Calculations on Mn2FeSn (#216) with r²SCAN+rVV10 yield a theoretical bandgap energy of 0.0 eV.
Calculations on the (110) surface of Sc4CoCu3 (P4/mmm) (4.5 Å film) with HSE06 (remark: doubtful: it includes the strain energy of another functional's geometry) yield a surface energy of 1.4 J m⁻².